| formula | symmetry | case | theory | remark | result |
|---|---|---|---|---|---|
| In-Ga-Zn oxide (amorphous, 3:1:1 metal atomic ratio) | - | O atom (neighbours In at 2.04 Å (which has 5 O), In at 2.08 Å (6 O), In at 2.10 Å (4 O); 2.67 Å from the defect) at an O vacancy holding one H (charge -1; as H on metal; the missing O was bonded to 2 In and 2 Zn; nearest metals Zn at 1.7 Å, In at 1.9 Å, Zn at 2.2 Å, In at 2.4 Å and Zn at 3.3 Å) | HSE06 on r2SCAN geometries | such values missed their lab check; a learned potential made the glass; it may ionize in a larger cell; metals trap two of the electrons, and in HSE06 such forms are almost never as stable as charge +1 | quadrupole coupling C_Q of ¹⁷O 4.95 MHz; field-gradient asymmetry η 0.48 |
| Si-Si bond cleavage in SiF3-Si(OH)3 (a cluster model of silicon) by F⁻ in aqueous solution | - | with 3 extra explicit water molecules and 1 M etchant, via an associative route | r2SCAN-D4/SMD//B3LYP-D4 | this method missed its lab check | Gibbs energy barrier at 25 °C (largest rise from the reactants or any minimum reached first) 105.9 kJ/mol; log10 of the Eyring rate per bond in s⁻¹ (25 °C, 1 mol/L of etchant) -5.8 |
| otherwise H-covered diamond(001)-2×1 | - | reaction NH2* → NH* + H* (decomposition of an adsorbed fragment; the group's H moves to a surface C atom that is bonded to its site) at the two atoms of one dimer (C-NH2 and bare C), 1.01 nm² cell | r2SCAN+rVV10 | - | length of the new H-C bond in the product 1.09 Å |
| Re diffusion along the Σ11 symmetric tilt grain boundary of fcc Ir with boundary plane (113) and tilt axis [1-10] | - | - | RPBE | the same calculation in r2SCAN missed its lab check | migration barrier of the pair of substitutional Re and a vacancy on Ir sites (along [1-10]) 1.53 eV; migration barrier of the pair of substitutional Re and a vacancy on Ir sites (along [33-2]) 2.98 eV |
| In-Ga-Zn oxide (amorphous, 2:1:1 metal atomic ratio) | - | Ga atom (with a share of the trapped electrons; neighbours O at 1.96, 2.00, 2.03 and 2.22 Å; nearest metal Ga at 2.48 Å; 1.63 Å from the defect) at an O vacancy holding one H (charge -1; as H on metal; the missing O was bonded to 1 In, 2 Ga and 1 Zn; nearest metals Ga at 1.6 Å, Ga at 1.6 Å, Zn at 2.1 Å, In at 2.1 Å and In at 3.7 Å) | HSE06 on r2SCAN geometries | such values missed their lab check; a learned potential made the glass; it may ionize in a larger cell; metals trap two of the electrons, and in HSE06 such forms are almost never as stable as charge +1 | quadrupole coupling C_Q of ⁷¹Ga 18.9 MHz; field-gradient asymmetry η 0.56 |
| amorphous In-Zn oxide (In:Zn = 2:1) | - | O atom (bonded to 1 In and 2 Zn; 3.71 Å from the defect) at interstitial H (charge -1; as a hydroxyl; nearest metals Zn at 2.4 Å, In at 2.8 Å, In at 2.9 Å, In at 3.0 Å and In at 3.1 Å) | DFT (r2SCAN) | not checked against measurements; a learned potential made the glass; metals trap two of the electrons, and in HSE06 such forms are almost never as stable as charge +1; without the cell's charged background, about 0.2 eV higher per unit of positive charge; with the core hole its sign may differ | initial-state O 1s binding-energy shift (relative to its element's mean in the defect-free film) -0.19 eV; initial-state O 1s binding-energy shift (relative to the same atom without the defect) 0.06 eV |
| reaction Ga(CH3)3(g) + Si2Cl6(g) → Ga(SiCl3)(CH3)2(g) + SiCl3CH3(g) | - | - | transition-state theory with Eckart tunneling on ωB97M-V//ωB97X-D3(BJ) | not checked against measurements | log10 of the reaction probability per collision (100 °C, high-pressure limit) -21.8; log10 of the reaction probability per collision (200 °C, high-pressure limit) -18.5; log10 of the reaction probability per collision (300 °C, high-pressure limit) -16.3; log10 of the reaction probability per collision (400 °C, high-pressure limit) -14.8 |
| O interstitial in 4:1:1 (In:Ga:Zn) amorphous In-Ga-Zn oxide | - | at a site where it rests at charge 0 as a peroxide ion, with O bonded to Ga at 1.94 Å, Zn at 2.11 Å, In at 2.47 Å, and O bonded to In at 2.25 Å, In at 2.29 Å, Fermi level at the conduction band minimum, against ½O2 | HISS | a learned potential made the glass; not checked against measurements, and a related check on crystals missed; a single hole may be bound too weakly; one site in one model | formation energy (charge -1) -0.30 eV |
| In-Ga-Zn oxide (amorphous, 5:1:6 metal atomic ratio) | - | O atom (neighbours Zn at 2.01 Å (which has 4 O), In at 2.09 Å (4 O), In at 2.24 Å (5 O), In at 2.28 Å (6 O); 2.61 Å from the defect) at an O vacancy (charge 0; the missing O was bonded to 3 In and 1 Zn; nearest metals Zn at 1.6 Å, In at 2.1 Å, In at 2.3 Å, In at 2.8 Å and In at 2.9 Å), spectrum broadened by 1 eV, photon energies calibrated using the experimental ZnO peak | r2SCAN with a full core hole | not checked against measurements; a learned potential made the glass | peak cross-section of the O K-edge absorption (1st of 4 peaks) 1.14 Mb; peak cross-section of the O K-edge absorption (2nd of 4 peaks) 0.65 Mb; peak cross-section of the O K-edge absorption (3rd of 4 peaks) 0.47 Mb; peak cross-section of the O K-edge absorption (4th of 4 peaks) 0.45 Mb |
| the first transition state in the aqueous cleavage of the B-O bond of B(OH)2-OSi(OH)3 (a cluster model of borosilicate glass) by HF2⁻ | - | 6 further explicit waters, etchant at 1 mol/L, associative path; at this point: B-F forms | ωB97M-V/SMD//B3LYP-D4 | - | B-O Wiberg bond order (bond to the leaving group) 0.89; intrinsic atomic orbital charge on the central B 0.90 e; intrinsic atomic orbital charge on the leaving O -0.88 e; B-F Wiberg bond order (forming bond) 0.30 |
| (Mg, W) co-doped monoclinic Hf0.5Zr0.5O2 (P21/c) with 6.25% Mg and 6.25% W on the cation sites | - | fully relaxed Hf14Zr14Mg2W2O64 supercell, one special quasi-random structure | r2SCAN+rVV10 | not checked against measurements | Hill bulk modulus 173 GPa; Hill shear modulus 91 GPa |
| Mo3Si | Pm-3n | dissolved In, rich limits from the elemental reference phases or the onset of spontaneous vacancy formation, neglecting secondary compound phases | DFT (r2SCAN) | this method missed its lab check; this route is in doubt | equilibrium activation energy of diffusion by Mo vacancies, from its most stable site (Mo-rich) 6.61 eV; equilibrium activation energy of diffusion by Mo vacancies, from its most stable site (Si-rich) 4.41 eV |